{"compound": "CaIrO3-type MgSiO3", "system": "Ge dopant on a Mg site, 1-in-6 replacement", "method": "HLE17", "calculated largest eigenvalue gap in the neighborhood of the Fermi level [eV]": 3.980, "calculated energy of the lowest unoccupied state relative to the highest occupied state [eV]": 3.980, "expt.": "undoped MgSiO3 (enstatite, Pbca): band gap = 8.8 eV (300 K, normal-incidence specular reflectance)"}
{"compound": "Gd3InO6", "space_group": "R-3, No. 148", "system": "Pb dopant on an In site (site 2 of 2), 1-in-4 replacement", "method": "DFT-r2SCAN", "calculated largest eigenvalue gap in the neighborhood of the Fermi level [eV]": 2.251, "calculated energy of the lowest unoccupied state relative to the highest occupied state [eV]": 0.352}